First-principles data

* B<sub>4</sub>Fe<sub>3</sub>Rh<sub>2</sub>Y<sub>2</sub> [Fmmm, #69]: r2SCAN meta-GGA free-carrier plasma frequency 1.23 eV, rms electron group velocity at E<sub>F</sub> 2.29 ×10⁵ m/s, ρ·λ 79.5 ×10⁻¹⁶ Ω m², lowest Drude plasma frequency 1.10 eV, plasma frequency along the direction where it is highest 1.32 eV, ρ × λ (best axis) 73.5 ×10⁻¹⁶ Ω m²
* GaRu<sub>6</sub>Zr<sub>5</sub> [Immm, #71]: r2SCAN meta-GGA interband imaginary permittivity ε″ at 3 eV 24, interband imaginary permittivity ε″ at 5 eV 16
* Ru<sub>6</sub>SbTi<sub>5</sub> [Immm, #71]: r2SCAN meta-GGA avg. Im ε<sub>inter</sub> for λ from 800 to 2500 nm 20
* HfZrNi [Fmmm]: r2SCAN meta-GGA real part ε<sub>1</sub> of the complex permittivity for 633 nm light -8.7, imaginary part of the dielectric function at 633 nm 23